When the reaction Ru(EtCp)2 → C14H17Ru* + H* (by C-H scission; Ru(EtCp)2 = bis(ethylcyclopentadienyl)ruthenium) at a full inhibitor layer of N,N-dimethylaniline (bound by PhNMe2 → C8H10N* + ½ H2; 1.9 per nm²) on bare Ru(0001) (1.57 nm² cell) is calculated with r²SCAN+rVV10 (remark: not checked against measurements), the TS energy relative to separated reactants is 0.76 eV, the Ea from the adsorbed state is 1.65 eV, the ΔE‡ shift of the TS level by the inhibitor (inhibited − uninhibited, best site on each) is 3.05 eV and the ΔE_rxn (separated reactants → adsorbed products) is 0.44 eV.
We ran rev-vdW-DF2 on MoF6 on unpassivated C54-TiSi2(001) (coverage 0.64 per nm², reacted: split into MoF4 (on Si and Ti) and 2 × F (on Ti), 2 Mo-F bonds opened) (remark: not checked against measurements; the thin slab distorts; the surface is metastable, as it has a lower form; other products may be lower) and found that its energy of reactive adsorption from the gas phase, negative for exothermic adsorption is -6.77 eV.
When gaseous Sn(hmds)⁻ (triplet, anion of: (bis(trimethylsilyl)amido)tin) is calculated with ωB97X-D3(BJ), the Hirshfeld charge on Sn is -0.33 e, the Hirshfeld charge on the bis(trimethylsilyl)amido ligand is -0.68 e, the Hirshfeld spin population on the Sn atom is 1.66 and the Hirshfeld spin population on the bis(trimethylsilyl)amido ligand is 0.34.
We ran ωB97M-V//ωB97X-D3(BJ) on gaseous IO2 (name: iodine dioxide) (remark: spin-contaminated) and found that its proportion of O 2p character in the vertically ionised molecular orbital is 66 %, its proportion of I 5p character in the vertically ionised molecular orbital is 32 % and its r_rms of the orbital vacated on vertical ionisation is 1.5 angstrom.
We ran HSE06 on r²SCAN geometries on an O atom (neighbours Ga at 1.83 Å (which has 4 O), In at 2.15 Å (4 O), In at 2.22 Å (6 O), In at 2.31 Å (5 O); 2.43 Å from the defect) at an O vacancy (charge +1; the missing O was bonded to 2 In, 1 Ga and 1 Zn; nearest metals In at 1.9 Å, Zn at 2.3 Å, In at 2.8 Å, Ga at 3.3 Å and Ga at 3.4 Å) in amorphous InGaZnO4 (cooled at 270 K/ps) (remark: a learned potential made the glass; it may ionize in a larger cell; this form is never the stable one in HSE06) and found that its s-projected atomic spin population (PAW sphere) is 0.011 electrons and its p-orbital spin population in the atom's PAW sphere is 0.066 electrons.
When the gas-phase reaction Zr(NMe2)(OH)3 → Zr(NMe2)(OH)2 + OH is calculated with ωB97M-V//PBE0-D3(BJ) (remark: not checked against measurements), the BDE at 298 K is 518.7 kJ mol⁻¹, the reaction free energy at 298 K and 1 bar is 479 kJ mol⁻¹, the reaction free energy at 500 K and 1 bar is 452 kJ mol⁻¹ and the reaction free energy at 700 K and 1 bar is 426 kJ mol⁻¹.
We ran PBEsol on ZrO2:(Ga,F) in the polar Pca2₁ phase, 6.25% cation-site Ga and 3.12% anion-site F (stress-free, one quasi-random Zr30Ga2O62F2 cell, uniform polarization reversal through the tetragonal structure) (remark: not checked against measurements) and found that its polarization reversal barrier is 36.8 meV per formula unit, its energy difference between the reversed and initial states at fixed dopant positions is 23.7 meV per formula unit and its Ps = ΔP/2 along the c axis is 46.0 μC/cm².
We ran HSE06 on a vacancy of Si next to a vacancy of Si in diamond cubic Si (Fd-3m) (charge -1, spin 1/2, about Cs symmetry, nucleus: Si with 3 Si at 2.34 to 2.35 Å, with the most spin) (remark: the ground state is unsure; may not be the lowest state of this charge; may be spin-contaminated; not the lowest state that a search found) and found that its Voronoi spin population of the atom is 0.437 electrons, its s-projected spin magnetization within the atom's PAW sphere is 0.041 electrons and its p-orbital spin population in the atom's PAW sphere is 0.139 electrons.